Simulation summary

Q: What does r2SCAN+rVV10 give for the reaction N-H* + MoCl5 → N-MoCl4* + HCl on TiN(111) surface with 1 ML of NH at the lattice positions of the next N layer (0.93 nm² of surface per supercell)?
A: The bond distance of the new Mo-N bond in the final state is 2.51 Å.

Task: estimate the r2SCAN ΔSCF on r2SCAN+rVV10 geometries result for a C atom (in C2H5S; bonded to 2 H, C and S) of reacted EtSH (split into C2H5S (on Si) and H (on O)) on dehydrated amorphous SiO₂ with strained, exposed Si sites and 1.4 free OH/nm² (adsorption density 0.69 nm⁻²) (remark: not checked against measurements; one small patch, and a learned potential made the glass; the surface is metastable, as it has a lower form; other products may be lower).
Answer: core-level C 1s binding-energy shift (relative to C bonded to 2 H, C and S in gaseous EtSH) -0.69 eV, initial-state part of the C 1s shift (relative to C bonded to 2 H, C and S in gaseous EtSH) 0.29 eV and final-state (screening) part of the C 1s shift (relative to C bonded to 2 H, C and S in gaseous EtSH) -0.98 eV

Q: What does r²SCAN give for one excess Al atom in hydrogenated a-Si with 10% H (charge state q = +1, lowest-energy site per supercell, averaged over supercells) (remark: this method missed its lab check; a learned potential made the glass)?
A: The minimum interatomic distance to Al is 2.22 Å.

Q: What does r2SCAN-D4//ωB97X-D3(BJ) give for the gas-phase silylation In(CH3)3 + SiHCl3 → In(SiCl3)(CH3)2 + CH4 (remark: not checked against measurements)?
A: The activation enthalpy at 298 K relative to the separated reactants on the singlet surface is 106.8 kJ mol⁻¹.

Task: estimate the r2SCAN+rVV10//rev-vdW-DF2 result for CH₃Cl on Ni(111) (remark: the same calculation in rev-vdW-DF2 missed its lab check on binding energies).
Answer: Gibbs adsorption energy within the harmonic approximation at 200 °C and 10 Pa 0.48 eV, Gibbs adsorption energy within the harmonic approximation at 300 °C and 10 Pa 0.69 eV and Gibbs adsorption energy within the harmonic approximation at 400 °C and 10 Pa 0.90 eV

Task: estimate the scalar-relativistic r2SCAN result for a free pair of neutral arsenic and platinum atoms (sign convention: + for a positive Pt end, state: lowest found).
Answer: dipole moment at a separation of 0.8 Å -2.01 D, dipole moment at a separation of 0.9 Å -1.04 D, dipole moment at a separation of 1 Å -1.93 D, dipole moment at a separation of 1.1 Å -1.29 D, dipole moment at a separation of 1.2 Å -1.27 D and dipole moment at a separation of 1.3 Å -0.73 D

Q: What does r2SCAN+rVV10 give for the polar Pca2₁ phase of HfO₂ with 3.12 cat.% Be and compensating vacancies on 1.56% of O sites (stress-free, single Hf₃₁BeO₆₃ special quasirandom structure, collective polarization reversal through the Pbcm intermediate with oxygen crossing the cation planes) (remark: not checked against measurements)?
A: The energy barrier to polarisation reversal, ΔEb is 168.8 meV per formula unit, the ΔE between final and initial polarization states, E_final − E_initial, with dopants kept on their original sites is 14.1 meV per formula unit and the ½ΔP on switching, c-axis component is 70.3 μC/cm2.

Q: What does r2SCAN+rVV10//rev-vdW-DF2 give for CFCO on Cu(111) (remark: the same calculation in rev-vdW-DF2 missed its lab check)?
A: The formation energy ΔEf with respect to gaseous H₂O, CH₄, HF and H₂ is 5.27 eV.

Task: estimate the r2SCAN+rVV10 result for the band of the skeletal bend at Hf bonded to F and six O (mixed with the skeletal bend at W bonded to five F and two O; the 2nd highest in wavenumber of 4 such; one mode per cell) at the reacting site after the step O-H* + WF6 → O-WF5* + HF on hydroxylated m-HfO₂(1̄11) with 2.3 terminal and 2.3 bridging OH groups per nm² (computational cell 1.3 nm² in area) (remark: the product may have lower forms).
Answer: participation of the named motion in the band 48 %

Task: estimate the DD-PBE0 on r2SCAN geometries result for an added Cu atom in a-Si₃N₄ (+1 charge state, Fermi level at the middle of the gap, averaged over supercells using the most stable site in each) (remark: not checked against measurements; a learned potential made the glass; the guest binds to a flaw of the glass in some cells).
Answer: formation energy with μ_Cu set to the energy of an isolated Cu atom -2.32 eV

Q: What does RPBE//rev-vdW-DF2 give for cleavage of Al(CH₃)₂F* into Al(CH₃)F* and CH₃* on γ-TiAl(110) terminated by Al?
A: The activation energy (Ea) relative to the adsorbed reactant state is 0.06 eV and the ETS − E(gas-phase reactant) is -0.62 eV.

Task: estimate the RPBE//rev-vdW-DF2 result for MoO₂I₂ on Mo(111) (remark: the same calculation in rev-vdW-DF2 missed its lab check on binding energies; a bond is so stretched that an adsorbate may be little more than its pieces; some starts fell apart, so it may be short-lived).
Answer: Gibbs adsorption energy within the harmonic approximation at 200 °C and 10 Pa -3.81 eV, Gibbs adsorption energy within the harmonic approximation at 300 °C and 10 Pa -3.51 eV and Gibbs adsorption energy within the harmonic approximation at 400 °C and 10 Pa -3.22 eV

Task: estimate the B2GP-PLYP-D3(BJ)//ωB97X-D3(BJ) result for gaseous Ir(PMe3) (name: (trimethylphosphine)iridium) (remark: not checked against measurements).
Answer: IP_vert 6.94 eV and IP_ad 6.78 eV

Task: estimate the CCSD(T)//ωB97X-D3(BJ) result for the gas-phase dissociative ionization e⁻ + GeH2MeCl → GeH2Me⁺ + Cl + 2 e⁻ (remark: not checked against measurements).
Answer: thermodynamic energy threshold E_thr at 0 K 11.56 eV

Q: What does r²SCAN give for a Zn atom (bonded to 5 O at 1.98 to 2.25 Å) in non-crystalline InGaZnO₄ (undefected host, quenched structure no. 8) (remark: such values missed their lab check; a learned potential made the glass)?
A: The ⁶⁷Zn NMR quadrupolar coupling parameter C_Q is -16.8 MHz and the asymmetry parameter η of the electric field gradient tensor is 0.49.

Q: What does ωB97M-V//ωB97X-D3(BJ) give for gaseous Si(SiCl3)⁻ (triplet, anion of: (trichlorosilyl)silicon) (remark: the singlet is spin-contaminated, so the true gap is probably about twice this)?
A: The singlet energy relative to the triplet (without ZPE) is 0.30 eV.

Task: estimate the r²SCAN result for As on O's site in MgAl2O4 spinel (space group Fd-3m).
Answer: nearest-neighbour As–Al distance, charge state -1 2.27 Å and As displacement from the ideal lattice site, charge state -1 0.45 Å

Q: What does r²SCAN give for substitutional lead on an palladium site in a-Pd₇₈Cu₆Si₁₆ (avg. over sites) (remark: this method missed its lab check; a learned potential made the glass; only 1 site gave a value; sites were chosen for an easy hop of the host's atom)?
A: The difference in vacancy-mediated diffusion activation energy from Pd self-diffusion, taken as barrier difference less vacancy binding energy is -0.25 eV.

Task: estimate the r2SCAN+rVV10 result for indium-doped wurtzite GaN (50% of cation sites) (fully relaxed Ga₂₄In₂₄N₄₈ supercell, one special quasi-random structure).
Answer: density ρ 6.659 g/cm^3, effective polar phonon frequency perpendicular to c 502 1/cm and effective polar optical phonon frequency parallel to the c axis 478 1/cm

Task: estimate the rev-vdW-DF2//r2SCAN+rVV10 result for the reaction Ru(tmm)(CO)3 → Ru(tmm)(CO)2* + CO* (Ru(tmm)(CO)3 = tricarbonyl(trimethylenemethane)ruthenium) at a full inhibitor layer of aniline (bound by aniline → aniline*; 1.8 per nm²) on bare Pt(111) surface (1.67 nm² of surface per supercell) (remark: not checked against measurements; the inhibitors move aside, over an unknown barrier; the top may be a constrained point on the way into the layer).
Answer: transition-state energy referenced to the reactants at infinite separation 0.03 eV and shift of the transition-state energy by the inhibitor, inhibited less uninhibited surface, each at its best site 3.02 eV

Q: What does RPBE give for substitutional germanium (GeAu) in face-centered cubic Au (remark: the same calculation in PBEsol missed its lab check)?
A: The isotropic elastic dipole (positive for lattice expansion) is 0.7 eV.

Q: What does optB88-vdW//rev-vdW-DF2 give for the reaction MoH(Cp)* → Mo(Cp)* + H* on Mo/N-terminated β-Mo2N(001) (remark: this method puts whole depositions too far uphill)?
A: The energy change of the surface reaction, each species adsorbed on its own is 0.29 eV.

Q: What does HSE06 give for a zinc dopant on a silicon site (ZnSi) in zincblende SiGe (ordered alloy, ground-state structure in each charge state) (remark: a charge isn't stable at this strain; not checked against measurements)?
A: The ΔEf at +2% biaxial strain in the (001) plane, lowest-energy defect orientation, q = 0 is -138 meV.

Q: What does PBE0-D3(BJ)//ωB97X-D3(BJ) give for the gas-phase dissociative ionization e⁻ + SbCl2(SMe) → SbCl(SMe)⁺ + Cl + 2 e⁻ (remark: not checked against measurements)?
A: The thermodynamic energy threshold E_thr at 0 K is 10.84 eV.